Calculated properties

LAK ΔSCF on r2SCAN geometries predicts that an O atom (neighbours Ga at 1.84 Å (which has 4 O), In at 2.08 Å (5 O), In at 2.13 Å (5 O)) in amorphous InGaZnO4 of low density (4.75 g/cm³) (defect-free, quenched sample 4) (remark: not checked against measurements; a learned potential made the glass) has a core-level O 1s binding-energy shift (relative to its element's mean in the defect-free film) of -0.16 eV.

r2SCAN ΔSCF predicts that O-site C in α-quartz SiO2 (charge +2, atom: O with 1 C at 1.28 Å and 1 Si at 1.79 Å, 1.2 Å from the defect) (remark: such values missed their lab check; less sure, as charge may have moved towards the hole) has a core-level O 1s binding-energy shift (relative to the perfect crystal) of 3.90 eV and a final-state (screening) part of the O 1s shift (relative to the perfect crystal) of -0.89 eV.

r2SCAN ΔSCF predicts that an O atom (of a hydroxyl; neighbours Zn at 2.01 Å (which has 4 O), In at 2.22 Å (6 O), In at 2.37 Å (7 O); H at 0.967 Å; 0.97 Å from the defect) at interstitial H (charge +1; as a hydroxyl; nearest metals Zn at 2.3 Å, In at 2.6 Å, In at 2.7 Å, In at 2.9 Å and In at 2.9 Å) in a-In–Ga–Zn–O with cation ratio In:Ga:Zn = 2:1:1 (remark: a learned potential made the glass; without the cell's charged background, about 0.2 eV higher per unit of positive charge) has a core-level O 1s binding-energy shift (relative to its element's mean in the defect-free film) of 1.77 eV.

PBEsol ΔSCF on r2SCAN geometries gives an O atom (bonded to 3 Hf at 2.08 to 2.21 Å; 2.0 Å from the defect's centre; 5.0 Å into the amorphous HfO2 from the electrode's outer plane) at an O vacancy (4.2 Å into the amorphous HfO2 from the electrode's outer plane) in a stack of TiN(001)/a-HfO2/TiN(001) MIM structure with 5.2 added oxygen atoms per nm² (remark: atoms' shifts narrowly missed their lab check; one small model of the interface; the stack has a lower, rebuilt form; includes a wider rearrangement of the stack; the shift's zero is unsure by a few tenths of an eV) a core-level O 1s binding-energy shift (relative to the mean line 3 to 5.5 Å from the metal in the amorphous HfO2 without the defect) of 0.08 eV, an initial-state part of the O 1s shift (relative to the mean line 3 to 5.5 Å from the metal in the amorphous HfO2 without the defect) of 0.07 eV and a final-state (screening) part of the O 1s shift (relative to the mean line 3 to 5.5 Å from the metal in the amorphous HfO2 without the defect) of 0.01 eV.

PBEsol ΔSCF on r2SCAN+rVV10 geometries gives an O atom (bonded to C, and to Mo of the surface) of intact adsorbed tricarbonyl(2,3-dimethylbutadiene)ruthenium on adsorbate-free Mo(110) (areal coverage of 0.89 per square nanometer) (remark: not checked against measurements; at best metastable, as a reacted form is lower) a core-level O 1s binding-energy shift (relative to O bonded to C in gaseous Ru(dmbd)(CO)3, after adding the adsorbate-free surface's work function) of -3.51 eV.

PBEsol ΔSCF on HSE06 geometries predicts that an O atom (bonded to 2 Si at 1.62 to 1.63 Å with an angle of 128°; 2.9 Å from the defect's centre; 2.1 Å into the amorphous SiO2 from the interface) at an O dangling bond (backed by one Si) with F in place of the O (charge 0; 3.9 Å into the amorphous SiO2 from the interface) in a stack of SiO2 on Si(001) (remark: atoms' shifts narrowly missed their lab check; one small model of the interface) has a core-level O 1s binding-energy shift (relative to the mean line inside the amorphous SiO2 without the defect) of -0.53 eV, an initial-state part of the O 1s shift (relative to the mean line inside the amorphous SiO2 without the defect) of 0.02 eV and a final-state (screening) part of the O 1s shift (relative to the mean line inside the amorphous SiO2 without the defect) of -0.55 eV.

r2SCAN ΔSCF gives an O atom (neighbours In at 2.11 Å (which has 6 O), In at 2.12 Å (4 O), In at 2.20 Å (5 O), In at 2.20 Å (6 O); 2.68 Å from the defect) at an O vacancy holding one H (charge +1; as H on metal; the missing O was bonded to 4 In; nearest metals In at 2.2 Å, In at 2.2 Å, In at 2.3 Å, In at 2.3 Å and In at 3.4 Å) in a-In–Ga–Zn–O with cation ratio In:Ga:Zn = 10:1:1 (remark: not checked against measurements; a learned potential made the glass; without the cell's charged background, about 0.2 eV higher per unit of positive charge) a core-level O 1s binding-energy shift (relative to its element's mean in the defect-free film) of 0.21 eV.

PBEsol ΔSCF on r2SCAN+rVV10 geometries predicts that an O atom (in C4CoO4; bonded to C, and to Si of the surface) of reacted Co2(CO)8 (split into 2 × C4CoO4 (on Co and Si)) on adsorbate-free (111) surface of CoSi2 with Si/Co/Si as its top three atomic layers (areal coverage of 0.91 per square nanometer) (remark: not checked against measurements; other products may be lower) has a core-level O 1s binding-energy shift (relative to O bonded to C in gaseous Co2(CO)8, the mean over its unlike such atoms, after adding the adsorbate-free surface's work function) of -2.32 eV.